crystal; space group; case; functional; mean distance from Au to its 12 nearest neighbours [Å]
Pt2Ag5Au5; Pmma; 2 + 2 superlattice; r2SCAN meta-GGA; 2.899